formula  space group  system  functional  remark  result
ZnCdMg2O4  P-4m2, no. 115  neutral Zn-site vacancy (VZn), supercell of 32 atoms  r²SCAN  -  net magnetic moment of the simulation cell (spin only) 2 Bohr magnetons; largest on-site spin moment 0.435 Bohr magnetons
Na3CrH6  R-3  Zn substituting for Cr, 1 in 7  r²SCAN  -  net magnetic moment of the simulation cell (spin only) 19 Bohr magnetons; largest on-site spin moment 2.287 Bohr magnetons
24R-SiC  -  Pd-for-Si substitution (PdSi) (site 6 of 8), doped with 12.5% palladium  HSE12  doubtful  net magnetic moment of the simulation cell (spin only) 0.080 Bohr magnetons
Ga2Co3La  P6/mmm, no. 191  In-for-Ga substitution (InGa), 1 out of 12  r²SCAN  doubtful: two programs disagree under PBEsol  net magnetic moment of the simulation cell (spin only) 17.52 Bohr magnetons
cubic pyrochlore Ta2Ca2O7  -  Ge-for-O substitution (GeO) (next to 4 Ca), 1 out of 28  GGA-PBEsol  -  net magnetic moment of the simulation cell (spin only) 2.026 Bohr magnetons; largest on-site spin moment 0.793 Bohr magnetons
NaLa2NbO6  R3  Pb substituting for La (site 2 of 2), 1 in 6  mBEEF  -  net magnetic moment of the simulation cell (spin only) 1 Bohr magnetons; largest on-site spin moment 0.235 Bohr magnetons
CoCl3  -  neutral Co-site vacancy (VCo) in a sheet, supercell of 32 atoms  mBEEF  -  net magnetic moment of the simulation cell (spin only) 7 Bohr magnetons; largest on-site spin moment 2.836 Bohr magnetons
Al4P3As  I-42m  Ti substituting for Al, 1 in 16  PBEsol+SOC  -  net magnetic moment of the simulation cell (spin only) 0.998 Bohr magnetons; largest on-site spin moment 0.740 Bohr magnetons; largest magnitude of the atomic orbital moment μ_L 0.014 Bohr magnetons
TlHSnF6  P1  Nb substituting for Sn, 1 in 4  GGA-PBEsol  -  net magnetic moment of the simulation cell (spin only) 1 Bohr magnetons; largest on-site spin moment 0.517 Bohr magnetons
AlGa3Se3S  P3m1, no. 156  Cl-for-Se substitution (ClSe) (site 6 of 6), 1 out of 18  rVV10  doubtful  net magnetic moment of the simulation cell (spin only) 0.245 Bohr magnetons; largest on-site spin moment 0.023 Bohr magnetons
GeBi4Te7  P-3m1  Nb substituting for Bi (site 2 of 2), 1 in 12  LDA  -  net magnetic moment of the simulation cell (spin only) 1.985 Bohr magnetons; largest on-site spin moment 1.320 Bohr magnetons
Pb2SSe  Pmmm, no. 47  neutral antisite Se on the Pb sublattice (SePb) (next to 6 Se), supercell of 24 atoms  r²SCAN+rVV10  doubtful  net magnetic moment of the simulation cell (spin only) 0.217 Bohr magnetons; largest on-site spin moment 0.079 Bohr magnetons
Mg3BN3  P63/mmc, no. 194  Ge-for-B substitution (GeB), doped with 25% germanium  GGA-PBEsol  -  net magnetic moment of the simulation cell (spin only) 0.959 Bohr magnetons; largest on-site spin moment 0.182 Bohr magnetons
NaLuPd6O8  Pm-3  neutral Na-on-Pd antisite, 32-atom cell  mBEEF  doubtful  net magnetic moment of the simulation cell (spin only) 0.012 Bohr magnetons; largest on-site spin moment 0.004 Bohr magnetons
MnCaF5  C2/c, no. 15  Bi-for-Ca substitution (BiCa), 1 out of 4  r²SCAN+rVV10  not the ground state  net magnetic moment of the simulation cell (spin only) 17 Bohr magnetons; largest on-site spin moment 3.680 Bohr magnetons
GaAg2MgF7  Imma, no. 74  O-for-F substitution (OF) (next to 1 Ga), 1 out of 28  r²SCAN+D4  -  net magnetic moment of the simulation cell (spin only) 1 Bohr magnetons; largest on-site spin moment 0.345 Bohr magnetons
C40 CrSi2  -  Be-for-Si substitution (BeSi), 1 out of 18  GGA-PBEsol  doubtful: the moment doesn't fit the electron count, so bands are partly filled on this k-mesh  net magnetic moment of the simulation cell (spin only) 0.530 Bohr magnetons; largest on-site spin moment 0.073 Bohr magnetons
Al3GaIn4P8  Cm, no. 8  neutral In-site vacancy (VIn) (site 3 of 3), supercell of 32 atoms  r²SCAN+rVV10  doubtful  net magnetic moment of the simulation cell (spin only) 1 Bohr magnetons
MgVO3  Cmcm  Ni substituting for Mg, 1 in 6  BEEF-vdW  doubtful: the moment doesn't fit the electron count, so bands are partly filled on this k-mesh  net magnetic moment of the simulation cell (spin only) 7.395 Bohr magnetons; largest on-site spin moment 1.392 Bohr magnetons
SrN6  Fddd, no. 70  Si-for-N substitution (SiN) (3-fold site), 1 out of 36  SCAN+rVV10  -  net magnetic moment of the simulation cell (spin only) 1 Bohr magnetons; largest on-site spin moment 0.325 Bohr magnetons
delafossite GaCuO2  -  Re-for-Ga substitution (ReGa), doped with 14.3% rhenium  r²SCAN+D3(BJ)-ATM  doubtful: the run may have ended in a false, metastable or unconverged electronic or spin state  net magnetic moment of the simulation cell (spin only) 2.074 Bohr magnetons; largest on-site spin moment 1.300 Bohr magnetons
Al5GaAs4Sb2  P3m1, no. 156  Pb-for-Al substitution (PbAl) (site 2 of 5), 1 out of 20  LDA  doubtful  net magnetic moment of the simulation cell (spin only) 0.002 Bohr magnetons; largest on-site spin moment 0.000 Bohr magnetons
Sc2Pd  Fd-3m  Ag substituting for Pd, 1 in 8  SOGGA  doubtful: the moment doesn't fit the electron count, so bands are partly filled on this k-mesh  net magnetic moment of the simulation cell (spin only) 0.663 Bohr magnetons; largest on-site spin moment 0.041 Bohr magnetons
H2MnAsO5  C2/c, no. 15  neutral As-site vacancy (VAs), supercell of 36 atoms  GGA-PBEsol  not the ground state  net magnetic moment of the simulation cell (spin only) 11 Bohr magnetons; largest on-site spin moment 2.169 Bohr magnetons